* CsFeTi₂O₆ (C2/c): r2SCAN+U electron mass (along b) 2.3 m_e, electron mass (at 6° from [10−1]) 3.7 m_e, electron mass (at 16° from [101]) 5.3 m_e
* Ho₃SbO₃ (C2/m): r2SCAN elastic constant (C11) 176 GPa, elastic constant (C12) 84.0 GPa, elastic constant (C13) 68.1 GPa, elastic constant (C22) 214 GPa, elastic constant (C23) 83.8 GPa, elastic constant (C33) 164 GPa
* LaCoCuAl₅ (Imm2): r2SCAN (remark: metallic, and in good metals electrons carry most of the heat) bulk over shear modulus 1.53, longitudinal sound speed 6.18 km/s, transverse sound speed 3.65 km/s, mean sound speed 4.04 km/s, Debye temperature 466 K, minimum lattice thermal conductivity 1.1 W/(m K)
* Li2CuHfO4 (I-4m2): r2SCAN energy above hull 62 meV/atom, cohesive energy 5.48 eV/atom, density 6.83 g/cm³, formation energy with spin-orbit coupling -2.385 eV/atom
* VCo4Ga5 (P4/mmm): r2SCAN resistivity times mean free path along worst axis 42.3 ×10⁻¹⁶ Ω m²
* NaCo5S8 (C2/m): r2SCAN nearest neighbours (Co–S) 2.17 Å, nearest neighbours (Na–S) 3.01 Å
* Sr2YFe2AlO7 (Ima2): r2SCAN+U hole mass (along b) 3.4 m_e, hole mass (along c) 3.8 m_e, hole mass (along a) 10 m_e
* LiZnP3O9 (P212121): r2SCAN field gradient Vzz (Li) 0.11 ×10²¹ V/m², field gradient's asymmetry (Li) 0.59, quadrupole coupling size (Li) 0.106 MHz, highest NQR line (Li) 0.056 MHz, field gradient Vzz (Zn) -1.36 ×10²¹ V/m², field gradient's asymmetry (Zn) 0.83
* Ta4WGeB2 (I4/mcm): r2SCAN bulk modulus 266 GPa
* TaNb₅Te₁₂ (C2/m): r2SCAN+rVV10 site moments (Ta) 0.09 μB
* Mg₅Ga₄Al₄ (I4/m): r2SCAN interband ε2 (0.5 eV) 90, interband ε2 (0.75 eV) 65, interband ε2 (1 eV) 58, interband ε2 (1.25 eV) 51, interband ε2 (1.5 eV) 47, interband ε2 (2 eV) 38
* Ca₃Cu₄Ga₂ (C2/m): r2SCAN volume 20 Å³ per atom
* Rb₂HfGe₃O₉ (P6₃/m): HSE06 theoretical band gap 5.5 eV
* Sr₃PtIn₃Ge₂ (P6̄2m): r2SCAN states at the Fermi level per eV per atom of its element (Sr 4d) 0.26, states at the Fermi level per eV per atom of its element (Pt 5d) 0.13, states at the Fermi level per eV per atom of its element (In 5s) 0.054, states at the Fermi level per eV per atom of its element (In 5p) 0.35, states at the Fermi level per eV per atom of its element (Ge 4s) 0.006, states at the Fermi level per eV per atom of its element (Ge 4p) 0.37
* barium yttrium oxide (Fd3̄m): r2SCAN with spin–orbit coupling valence spin splitting 0.00 meV, valence spin splitting coefficient α 0.00 eV Å, conduction spin splitting 0.00 meV, conduction spin splitting coefficient α 0.00 eV Å
* Gd₃BiO₃ (C2/m): r2SCAN magnetic moment 0.0 μB per atom
* ReGe2 (C2/m): r2SCAN elastic constant (C11) 400 GPa, elastic constant (C12) 106 GPa, elastic constant (C13) 93.6 GPa, elastic constant (C22) 220 GPa, elastic constant (C23) 127 GPa, elastic constant (C33) 301 GPa
* Al8Ge (I4/mmm): r2SCAN plasma frequency 10.24 eV, rms Fermi velocity 13.2 ×10⁵ m/s, resistivity times mean free path 6.53 ×10⁻¹⁶ Ω m², lowest plasma frequency 10.20 eV, highest plasma frequency 10.31 eV, resistivity times mean free path along best axis 6.34 ×10⁻¹⁶ Ω m²
* Y₆Mg₅Ag (Cmmm): r2SCAN unscreened plasma energy of free electrons 2.91 eV, least unscreened plasma energy over polarisations 2.78 eV, lowest plasmon 11.44 eV, plasmonic quality −ε1/ε2 at 633 nm 0.17, sunlight absorbed by an opaque piece 44 %, daylight through a 10 nm film 30 %
* Sr₂Ir₁₂Si₇ (P3̄): r2SCAN permittivity at 633 nm (ε1) 0.91, permittivity at 633 nm (ε2) 23
* NaCeMgCl₆ (P3̄1c): r2SCAN+U magnetic moment 0.1 μB per atom
* NiIrPt₂ (Cmmm): r2SCAN colour CIELAB (L*) 88, colour CIELAB (a*) 0.00, colour CIELAB (b*) 3, colour CIELAB (C*) 3
* Sn(SO3)2 (P21/c): r2SCAN with spin–orbit coupling valence spin splitting 0.00 meV, valence spin splitting coefficient α 0.00 eV Å, conduction spin splitting 0.00 meV, conduction spin splitting coefficient α 0.00 eV Å
* BaAg₂ZnAl (Imm2): r2SCAN interband ε2 (3 eV) 4.9, interband ε2 (5 eV) 4.8